Simulation summary

The (001) surface of FeCo3Ge (Cmcm) (7.9 Å film) was studied in HSE (remark: doubtful), where its work function equals 4.57 eV.
Within HSE, the (100) surface of ScNi2B2C (I4/mmm) (5.0 Å film) is found to have a work function of 4.09 eV.
A sheet of Zr2TiSn2Se10 (C2/m) (1 layer) was studied in DFT-LDA, where its ionization energy equals 5.90 eV.
Within GGA-PBEsol, Mg replacing P (site 2 of 5) in beryllium diphosphide (C2/c, no. 15) (site fraction 1/32) (remark: doubtful) is found to have a net spin moment of the cell of 0.333 μB and a largest spin moment on one atom of 0.020 μB.
Within HSE, MnFeNiGa (F-43m, no. 216) is found to have a calculated band gap of 0.00 eV.
Within SCAN+rVV10, an AuAg2S2(101) slab (I4/mmm, no. 139) (slab thickness = 3.6 Å) is found to have a density of states within about 0.2 eV of the Fermi level of 0.275 states/eV per atom.
Within SevenNet-l3i5 (machine-learned potential), ordered Zr0.5Ti0.5As (P-3m1, no. 164) is found to have an elastic constant C44 of 83.40 GPa, a Poisson's ratio (Hill average) of 0.311, a longitudinal speed of sound in a polycrystal of 5.196 km/s, a transverse speed of sound in a polycrystal of 2.719 km/s and an elastic Debye temperature of 339.0 K.
Cr substituting for Ag in AgAlTe2 (I-42d) (1 in 8) was studied in r²SCAN, where its substitution energy equals 0.48 eV.